DFT results

## gas-phase reaction AlH2(NMe2) → AlH3 + MeN=CH2
transition-state theory on PBE0-D3(BJ) results
remark: not checked against measurements; the saddle lies below the separated products
log10 of the high-pressure rate constant in s⁻¹ (200 °C): -4.1
log10 of the high-pressure rate constant in s⁻¹ (300 °C): -0.7
log10 of the high-pressure rate constant in s⁻¹ (400 °C): 1.4

## 180° ferroelectric domain wall lying in the (213̄0) plane of wurtzite GaN, an IDB* broken by a kink at every 2.5 cells, which steps forward by shifting these kinks along, with both directions across the polar axis strained by -4%
r2SCAN+rVV10 results
remark: this method missed its lab check
expansion across the wall: 5 pm

## gas-phase reaction Nb(SiMe3)Cl4 → NbCl4 + SiMe3
a collision-limit estimate on ωB97M(2)//PBE0-D3(BJ) results
remark: not checked against measurements
log10 of an upper bound on the high-pressure rate constant in s⁻¹ (200 °C): 0.8
log10 of an upper bound on the high-pressure rate constant in s⁻¹ (300 °C): 4.0
log10 of an upper bound on the high-pressure rate constant in s⁻¹ (400 °C): 6.1

## LaLuO₃ perovskite, (001) layer biaxially strained by +2%, P21/m space group, pseudocubic a axis no longer than b
PBEsol results
remark: the same calculation in r2SCAN+rVV10 missed its lab check; r2SCAN+rVV10 missed a lab check of how strain shifts anatase's soft mode
soft-mode frequency along a: 74 cm-1
soft-mode frequency along b: 72 cm-1
soft-mode frequency along c: 124 cm-1
soft-mode share of the ionic permittivity along a: 0.15
soft-mode share of the ionic permittivity along b: 0.26
soft-mode share of the ionic permittivity along c: 0.19